V_N near the SiO2/GaN(1-100) interface, 1.8 Å into the GaN from interface 2, at a site bonded to 4 Ga, Fermi level at the VBM of GaN, against N2 molecules; r²SCAN (remark: one site in one model; the defect moves or rebonds away from this site; not checked against measurements); formation energy (charge +1): -0.01 eV